Formula & Symmetry & System & Method & Average distance between the defect P atom and 2 neighboring Al atoms [Å] \\
\hline
alpha-Al2O3 & R-3c, #167 & P(O), charge 0, C2 symmetry & PBEsol at r2SCAN's lattice & 2.105 \\